Calculated properties

crystal & system & functional & remark & result \\
\hline
Zn(C$_{2}$H$_{5}$)$_{2}$F* fragmentation step giving Zn(C$_{2}$H$_{5}$)F* + C$_{2}$H$_{5}$* on an Mo(110) slab & - & optB88-vdW//rev-vdW-DF2 & this method puts whole depositions too far uphill; a bond is so stretched that an adsorbate may be little more than its pieces & reaction energy for separately adsorbed reactants and products -0.52 eV \\
bond scission of adsorbed CH$_{3}$CO that gives CH$_{3}$C* and O* on platinum (111) & - & RPBE//rev-vdW-DF2 & not checked against measurements & reaction energy for separately adsorbed reactants and products 0.54 eV \\
a-SiO$_{2}$ (4.1 OH/nm²) & reaction [C2F3O2]* + Hf(NMe2)4 → NMe2* + [C2F3O2]Hf(NMe2)3 (Hf(NMe2)4 = tetrakis(dimethylamido)hafnium) at a full inhibitor layer of CF3COOH (bound by CF3COOH + OH* → C2O2F3* + H2O; 3.4 per nm²), less one molecule per cell,, 1.45 nm² cell & rev-vdW-DF2//r2SCAN+rVV10 & not checked against measurements; one patch of a glass that a learned potential made; the slab has a lower form & ΔE$_{r}$ for forming the adsorbed products from the non-interacting reactants -0.96 eV \\
Br atom transfer from adsorbed SiH$_{2}$Br to the Si-terminated Mo$_{3}$Si(110) surface, leaving SiH$_{2}$* & - & r2SCAN+rVV10//rev-vdW-DF2 & not checked against measurements & reaction energy for separately adsorbed reactants and products -0.22 eV \\
the reaction SiCl3CH3* → SiCl2CH3* + Cl* on Si-terminated hexagonal MoSi2(10-11) & - & RPBE//rev-vdW-DF2 & not checked against measurements & reaction energy for separately adsorbed reactants and products -0.28 eV \\
amorphous HfO2 with 6.7 OH per nm² & reaction O-H* + APTES → O-Si(OEt)2(C3H8N)* + EtOH (APTES = (3-aminopropyl)triethoxysilane), 1.19 nm² cell & optB88-vdW//r2SCAN+rVV10 & not checked against measurements; one patch of a glass that a learned potential made & ΔE$_{r}$ for forming the adsorbed products from the non-interacting reactants -2.33 eV; ΔE$_{rxn}$ (separated reactants → separated products) -1.59 eV; reaction energy for desorption of the gaseous product 0.73 eV \\
surface reaction SiI$_{3}$OCH(CH$_{2}$N(CH$_{3}$)$_{2}$)(CH$_{3}$)(ads) → SiI$_{2}$OCH(CH$_{2}$N(CH$_{3}$)$_{2}$)(CH$_{3}$)(ads) + I(ads) on NiSi$_{2}$(111) with Si termination & - & r2SCAN+rVV10//rev-vdW-DF2 & not checked against measurements & reaction energy for separately adsorbed reactants and products -1.29 eV \\
clean Ru(0001) & reaction Hf(NMe2)4 → Hf(NMe2)3* + NMe2* (Hf(NMe2)4 = tetrakis(dimethylamido)hafnium) at a full inhibitor layer of diethyl sulfide (bound by Et2S → C2H5S* + C2H5*; 2.5 per nm²), less one molecule per cell,, 1.57 nm² cell & optB88-vdW//r2SCAN+rVV10 & not checked against measurements; the inhibitors move aside, over an unknown barrier & ΔE$_{r}$ for forming the adsorbed products from the non-interacting reactants -0.91 eV \\
reaction Ti(N(CH3)2)CpN* + H* → TiCpN* + HN(CH3)2* on N/Ti-terminated TiN(100) & - & optB88-vdW//rev-vdW-DF2 & this method puts whole depositions too far uphill & reaction energy for separately adsorbed reactants and products 0.82 eV \\
bond-breaking step that turns adsorbed Al(CH$_{3}$)$_{2}$ClF into adsorbed Al(CH$_{3}$)$_{2}$Cl plus fluorine adatom on Al/Ir-terminated IrAl(110) & - & optB88-vdW//rev-vdW-DF2 & this method puts whole depositions too far uphill & reaction energy for separately adsorbed reactants and products 0.20 eV \\
β-Si$_{3}$N$_{4}$(0001) surface terminated with 6.0 Si-H and 6.0 NH groups per nm² & reaction N-H* + SiMe3(NMe2) → N-SiMe3* + HNMe2 (SiMe3(NMe2) = (dimethylamino)trimethylsilane), 1.50 nm² cell & rev-vdW-DF2//r2SCAN+rVV10 & not checked against measurements & ΔE$_{r}$ for forming the adsorbed products from the non-interacting reactants 0.02 eV; ΔE$_{rxn}$ (separated reactants → separated products) 0.33 eV; reaction energy for desorption of the gaseous product 0.32 eV \\
H-covered Si(001)-2×1, strained by −3.0% in its plane & reaction H(g) + H* → H2(g) (abstraction by a radical) at a surface Si atom, 2.22 nm² cell & HSE06-D3(BJ)//r2SCAN+rVV10 with a ωB97M-V cluster correction & not checked against measurements & ΔE$_{rxn}$ from the separated reactants to the separated products -1.03 eV; reaction energy ΔE, separated reactants → adsorbed products (before desorption) -1.09 eV; energy cost of desorbing the gaseous product from the surface 0.06 eV \\
SiHF$_{3}$(ads) → SiHF$_{2}$(ads) + F(ads) on Si-terminated IrSi(011) (axes b < a < c) & - & rev-vdW-DF2 & not checked against measurements & reaction energy for separately adsorbed reactants and products -1.46 eV \\
the reaction CH2C* → CHC* + H* on Rh(211) & - & rev-vdW-DF2 & not checked against measurements & reaction energy for separately adsorbed reactants and products -0.51 eV \\
a-Ta$_{2}$O$_{5}$ (4.7 OH/nm²) & reaction C4H12NSi* + H2O → C4H13NOSi + H* at a full inhibitor layer of bis(dimethylamino)dimethylsilane (bound by SiMe2(NMe2)2 + H* → SiC4H12N* + C2H7N; 3.1 per nm²), 1.27 nm² cell & optB88-vdW//r2SCAN+rVV10 & r2SCAN+rVV10 missed its lab check on layers' densities and losses; one patch of a glass that a learned potential made; the slab has a lower form & ΔE$_{r}$ for forming the adsorbed products from the non-interacting reactants -0.42 eV; ΔE$_{rxn}$ (separated reactants → separated products) 0.84 eV; reaction energy for desorption of the gaseous product 1.26 eV \\
dissociation of adsorbed SiH$_{3}$Cl into adsorbed SiH$_{3}$ and adsorbed Cl on the Ru/Si-terminated (110) surface of CsCl-type RuSi & - & RPBE//rev-vdW-DF2 & not checked against measurements & reaction energy for separately adsorbed reactants and products 0.48 eV \\